First-principles data

With vdW-DF2, we obtain for NaGeCl3 (R3c) a directional harmonic mean hole mass ⟨1/m$_h$*⟩⁻¹ of 0.685 m₀.

Calculations on ordered Mg$_{0.25}$Cd$_{0.5}$Zn$_{0.25}$O (Imma, no. 74) with DFT-r2SCAN yield a directional harmonic mean hole mass ⟨1/m$_h$*⟩⁻¹ of 0.781 m₀.

With r2SCAN+SOC, we obtain for Ag$_2$CdSiTe$_4$ (I-42m, no. 121) a directional harmonic mean hole mass ⟨1/m$_h$*⟩⁻¹ of 0.145 m₀.

Calculations on K$_4$Ca$_2$Cd$_2$BiSb$_3$ (Fmm2, no. 42) with DFT-PBEsol (remark: doubtful) yield a directional harmonic mean hole mass ⟨1/m$_h$*⟩⁻¹ of 0.259 m₀.

Calculations on Na$_2$CdGeSe$_3$S (Cm, no. 8) with DFT (LDA) yield a directional harmonic mean hole mass ⟨1/m$_h$*⟩⁻¹ of 0.785 m₀.

With DFT-PBEsol, we obtain for Ca$_3$S$_2$Te (P-3m1, no. 164) a directional harmonic mean hole mass ⟨1/m$_h$*⟩⁻¹ of 0.421 m₀, a Hill-averaged shear modulus G$_H$ of 35.34 GPa, an E$_{VRH}$ of 86.79 GPa, a C$_{11}$ of 97.07 GPa and a C$_{12}$ of 27.56 GPa.

Calculations on Ag$_2$GaBSSe$_3$ (P1, no. 1) with r2SCAN+D3(BJ)-ATM yield a directional harmonic mean hole mass ⟨1/m$_h$*⟩⁻¹ of 0.758 m₀.

Calculations on ZnPSe3 (R-3) with r2SCAN+rVV10 yield a directional harmonic mean hole mass ⟨1/m$_h$*⟩⁻¹ of 0.626 m₀.

Calculations on ordered Mg$_{0.5}$Cd$_{0.5}$SiP$_2$ (I-4, no. 82) with r2SCAN+rVV10 yield a directional harmonic mean hole mass ⟨1/m$_h$*⟩⁻¹ of 0.367 m₀.

Calculations on Zr$_2$PtS$_6$ (P-3m1, no. 164) with LAK yield a directional harmonic mean hole mass ⟨1/m$_h$*⟩⁻¹ of 1.158 m₀.

With DFT (LDA), we obtain for KAlSnO$_4$ (I-4, no. 82) (remark: doubtful: it relaxed to a cell whose proportions differ from the given one's by over 8%) a directional harmonic mean hole mass ⟨1/m$_h$*⟩⁻¹ of 3.958 m₀.

Calculations on ordered CuAl$_{0.5}$Ga$_{0.5}$O$_2$ (P-3m1, no. 164) (1 + 1 superlattice) with DFT-PBEsol (remark: doubtful: two programs disagree under PBEsol) yield a directional harmonic mean hole mass ⟨1/m$_h$*⟩⁻¹ of 3.927 m₀.

With DFT-r2SCAN, we obtain for Zn$_2$ZrO$_4$ (C2/m, no. 12) a directional harmonic mean hole mass ⟨1/m$_h$*⟩⁻¹ of 1.197 m₀.

With rMGGAC, we obtain for CaMgPH (P4/nmm, no. 129) a directional harmonic mean hole mass ⟨1/m$_h$*⟩⁻¹ of 0.886 m₀.

Calculations on LiCuSc$_2$S$_4$ (I-42m, no. 121) with mBJ (remark: doubtful) yield a directional harmonic mean hole mass ⟨1/m$_h$*⟩⁻¹ of 3.715 m₀.

With r2SCAN+D3(BJ), we obtain for P4SeS (P-1) a directional harmonic mean hole mass ⟨1/m$_h$*⟩⁻¹ of 0.593 m₀, a highest phonon frequency at q = 0 for the cell used in the calculation of 513.3 1/cm and a ΔE$_{mix}$ vs. C2/m P$_2$Se and C2/m P$_2$S of -1.613 meV/atom.

Calculations on Rb$_2$SeI$_4$ (I4/mmm, no. 139) with DFT-r2SCAN yield a directional harmonic mean hole mass ⟨1/m$_h$*⟩⁻¹ of 3.996 m₀.

Calculations on Sc2InAlN4 (R-3m) with DFT-PBEsol yield a directional harmonic mean hole mass ⟨1/m$_h$*⟩⁻¹ of 0.633 m₀, a Hill-averaged shear modulus G$_H$ of 125.7 GPa, an E$_{VRH}$ of 315.1 GPa, a C$_{11}$ of 410.8 GPa and a C$_{12}$ of 132.3 GPa.

With DFT (LDA), we obtain for SrBePH (P3m1, no. 156) a directional harmonic mean hole mass ⟨1/m$_h$*⟩⁻¹ of 0.482 m₀.

Calculations on Li$_2$CdSiS$_2$Te$_2$ (Fmm2, no. 42) with DFT (LDA) yield a directional harmonic mean hole mass ⟨1/m$_h$*⟩⁻¹ of 0.632 m₀.

Calculations on ordered AuGaS$_{0.5}$Se$_{1.5}$ (C2, no. 5) with DFT-PBEsol yield a directional harmonic mean hole mass ⟨1/m$_h$*⟩⁻¹ of 0.209 m₀.

With mBEEF, we obtain for Mg4InGaAs2N8 (Pm) (remark: doubtful) a directional harmonic mean hole mass ⟨1/m$_h$*⟩⁻¹ of 1.564 m₀.

Calculations on Ga$_2$STe$_2$ (Cc, no. 9) with WC yield a directional harmonic mean hole mass ⟨1/m$_h$*⟩⁻¹ of 0.405 m₀.

Calculations on K2TeBr4I2 (I4/m) with SOGGA11 yield a directional harmonic mean hole mass ⟨1/m$_h$*⟩⁻¹ of 2.485 m₀, a Hill-averaged shear modulus G$_H$ of 3.41 GPa, an E$_{VRH}$ of 9.03 GPa, a C$_{11}$ of 11.86 GPa and a C$_{12}$ of 4.67 GPa.